Computed values

Within a mean-field microkinetic model on rev-vdW-DF2 (worse than guessing on published processes), thermal ALD of TiSi on Si-terminated TiSi(210) (axes b < c < a) from Ti(CH3)2Cp2, then SiH3N(CH3)2 (doses: 10 Pa for 2 s then 100 Pa for 10 s, with 5 s purges) (remark: this model missed its lab check; growth from the precursor alone may be false; the model has no sink for the precursor's carbon, so any that stays limits growth; no growth of TiSi, with solid C favoured; that may be false, as this functional puts deposition too far uphill; not yet steady) is found to have a net Si growth per cycle (300 °C) of 0.0076 atoms/nm² and a net Ti growth per cycle (300 °C) of 0.00 atoms/nm².